Computed values

Task: estimate the transition-state theory on r2SCAN+rVV10 result for the reaction [C2H4S2]H* + Hf(NMe2)4 → [C2H4S2]Hf(NMe2)3* + HNMe2 (Hf(NMe2)4 = tetrakis(dimethylamido)hafnium) at a full inhibitor layer of 1,2-ethanedithiol (bound by ethanedithiol + OH* → C2H5S2* + H2O; 3.3 per nm²), less one molecule per cell, on OH-terminated amorphous HfO2 (6.7 OH nm⁻²) (lateral cell area 1.19 nm², under 10 Pa of gas) (remark: not checked against measurements; one patch of a glass that a learned potential made; with estimated vibrations).
Answer: log10 of net reaction events per site per second at 150 °C, disregarding competing reactions -0.8, log10 of net reaction events per site per second at 250 °C, disregarding competing reactions -2.1 and log10 of net reaction events per site per second at 350 °C, disregarding competing reactions -3.0